{"formula": "BaAgSeF", "sg": "P4/nmm", "case": "(1 0 1) slab", "xc": "r2SCAN", "surface energy [J/m²]": 0.6}
{"formula": "La3B2N5", "sg": "P21/c", "case": "(0 1 0) slab", "xc": "r2SCAN", "surface energy [J/m²]": 1.1}
{"formula": "Cu3Nb2O8", "sg": "P-1", "case": "(0 1 -1) slab", "xc": "r2SCAN+rVV10", "surface energy [J/m²]": 1.0}
{"formula": "Mg16Hf7ZrO32", "sg": "C2/m", "case": "(10-1) surface", "xc": "r2SCAN", "surface energy [J/m²]": 1.0}
{"formula": "alpha-ThSi2-type LaGe2", "case": "(1 0 3) slab", "xc": "r2SCAN", "surface energy [J/m²]": 0.7}
{"formula": "Hg7In32TcSe24", "sg": "P1", "case": "(0 1 0) slab", "xc": "r2SCAN+rVV10", "surface energy [J/m²]": 0.4}
{"formula": "CoAuSn2", "sg": "P-3m1", "case": "(10-10) slab, no spin", "xc": "RPBE", "surface energy [J/m²]": 0.7}
{"formula": "TlCu4Se3", "sg": "P4/mmm", "case": "(1 0 3) slab", "xc": "r2SCAN", "remark": "perhaps lowered by a distortion", "surface energy [J/m²]": 0.2}